Calculated properties

Task: estimate the r2SCAN+rVV10 result for Be-substituted m-phase HfO<sub>2</sub> (P21/c) with a Be cation fraction of 3.12% and a compensating O-vacancy fraction of 1.56% (in-plane lattice fixed to the polar phase's (111) plane at +2% biaxial strain, most stable orientation of this phase, one Hf<sub>31</sub>BeO<sub>63</sub> special quasirandom structure) (remark: not checked against measurements).
Answer: ε<sub>r</sub>^S (static, mean) 18.3, static κ normal to the film at fixed strain, with the long axis about 55° and the 2-fold axis about 55° off the film normal and the normal in the obtuse angle 18.6, ε<sub>∞</sub> (mean) 4.64, lowest principal static dielectric constant at constant strain 16.3, intermediate principal static dielectric constant (strain-clamped) 18.9 and highest principal static k value at fixed strain 19.9

Task: estimate the harmonic transition-state theory on RPBE//rev-vdW-DF2 result for CO<sub>2</sub>(ads) → CO(ads) + O(ads) on the Mo(321) surface.
Answer: log10 k<sub>fwd</sub> (s⁻¹) at 200 °C 8.4, log10 k<sub>fwd</sub> (s⁻¹) at 300 °C 9.2, log10 k<sub>fwd</sub> (s⁻¹) at 400 °C 9.8, log10(k<sub>rev</sub>/s⁻¹) at 300 °C, per site at unit coverages -2.6 and log10 of the reaction probability per incident gas molecule at 300 °C 0.0

Q: What does PBEsol on r2SCAN geometries give for copper in an interstitial position in NbC (Fm-3m, #225) (remark: not checked against measurements; the ideal crystal is unstable in this method)?
A: The E<sub>sol</sub>(Cu) vs. bulk Cu is 5.53 eV.

Q: What does HSE06 on r2SCAN geometries give for an O atom (bonded to 3 In; 3.40 Å from the defect) at an O vacancy holding one H (charge +1; as H on metal; the missing O was bonded to 3 In and 1 Ga; nearest metals Ga at 1.9 Å, In at 2.2 Å, In at 2.4 Å, In at 2.5 Å and Ga at 3.4 Å) in amorphous In-Ga-Zn oxide (In:Ga:Zn = 2:1:2) (remark: such values missed their lab check; a learned potential made the glass)?
A: The ¹⁷O quadrupole coupling constant (C_Q) is 5.82 MHz.

Q: What does rev-vdW-DF2 give for the band of the Si-H stretch of SiH bonded to three Si (one mode per cell) at the reacting site after the step AsH3(g) → AsH2* + H* (at the two atoms of one dimer (bare Si and bare Si)) on Si(001)-2×1 surface without adsorbates (lateral cell size 2.4 nm²) (remark: not checked against measurements; the product may have lower forms)?
A: The integrated IR absorption intensity per cell, polarised along the surface normal is 12 km/mol.

Task: estimate the r2SCAN-D4//ωB97X-D3(BJ) result for the reactant complex of the gas-phase abstraction MoHCp(CO)3 + OH → MoCp(CO)3 + H2O (doublet state) (remark: not checked against measurements).
Answer: enthalpy at 298 K with respect to the infinitely separated reactants -63.1 kJ mol⁻¹

Q: What does r2SCAN meta-GGA give for an O atom (bonded to 1 In, 1 Ga and 1 Zn; 3.01 Å from the defect) at interstitial H (charge -1; as H on metal; nearest metals Ga at 1.6 Å, In at 2.7 Å, Ga at 2.7 Å, Ga at 2.9 Å and Zn at 2.9 Å) in amorphous InGaZnO<sub>4</sub> with a low mass density of 5.24 g cm⁻³ (remark: not checked against measurements; a learned potential made the glass; usually not the lowest form at this charge; without the cell's charged background, about 0.2 eV higher per unit of positive charge; with the core hole its sign may differ)?
A: The initial-state chemical shift of the O 1s binding energy from its mean in the defect-free film is -0.18 eV and the initial-state ΔBE(O 1s) vs. the same atom without the defect is -0.06 eV.

Q: What does optB88-vdW//rev-vdW-DF2 give for the dissociation of adsorbed Ti(NH<sub>2</sub>)F into adsorbed Ti(NH<sub>2</sub>) and F on the N/Ti-terminated TiN(100) surface (remark: this method puts whole depositions too far uphill)?
A: The surface reaction energy ΔE, each adsorbate in its own cell is 1.58 eV.

Q: What does HSE06-D3(BJ)//r2SCAN+rVV10 give for the reaction O-[C3H9Si]* + CoCp2 → O-Co(C5H5)* + [C3H9Si]C5H5 (CoCp2 = bis(cyclopentadienyl)cobalt) at a full inhibitor layer of (dimethylamino)trimethylsilane (bound by SiMe3(NMe2) + H* → SiC3H9* + C2H7N; 2.8 per nm²) on a-SiO<sub>2</sub> with a surface OH coverage of 4.1 per nm² (lateral cell area: 1.45 nm²) (remark: not checked against measurements; from a constrained structure, not a true saddle; one patch of a glass that a learned potential made; the slab has a lower form)?
A: The ΔE‡ relative to the separated reactants is 3.31 eV and the energy barrier with respect to the adsorbed state is 3.84 eV.

Task: estimate the HSE06 on r2SCAN geometries result for a Zn atom (neighbours O at 1.90, 1.97, 2.04 and 2.15 Å; H at 1.72 Å; nearest metal Zn at 2.76 Å; 1.72 Å from the defect) at interstitial H (charge 0; as H on metal; nearest metals Zn at 1.7 Å, In at 2.4 Å, Zn at 3.0 Å, In at 3.2 Å and Zn at 3.2 Å) in amorphous In-Ga-Zn-O (In:Ga:Zn = 4:2:3) (remark: a learned potential made the glass; the structure isn't a minimum in HSE06; the isotropic part lacks core polarization; this form is never the stable one in HSE06).
Answer: contact hyperfine coupling to the Zn-67 nucleus -80.0 MHz, principal ⁶⁷Zn hyperfine coupling constant of smallest magnitude -61.0 MHz, zinc-67 principal hyperfine parameter A of intermediate magnitude -79.0 MHz and principal ⁶⁷Zn HFCC (largest in magnitude) -100 MHz

Task: estimate the r2SCAN+SOC + a Boltzmann size-effect model result for D023 ZrAl<sub>3</sub> (I4/mmm, #139) (averaged over crystal orientations, single-crystalline, specularity p = 0, D0₂₃-type) (remark: not checked against measurements; its bulk resistivity comes from a calculation that missed its lab check).
Answer: 295 K resistivity of a square nanowire, 5 nm × 5 nm cross-section 53.7 μΩ·cm, 295 K resistivity of a square nanowire, 10 nm × 10 nm cross-section 32.3 μΩ·cm, 295 K resistivity of a square nanowire, 20 nm × 20 nm cross-section 21.4 μΩ·cm and 295 K resistivity of a square nanowire, 50 nm × 50 nm cross-section 14.9 μΩ·cm

Task: estimate the r2SCAN meta-GGA result for rock salt AlN with Zn on 12.5% of the cation sites and Ti on 12.5% of the cation sites (stress-free, one quasi-random Al36Zn6Ti6N48 cell) (remark: the same calculation in r2SCAN+rVV10 missed its lab check).
Answer: total energy relative to the wurtzite structure 290.7 meV per formula unit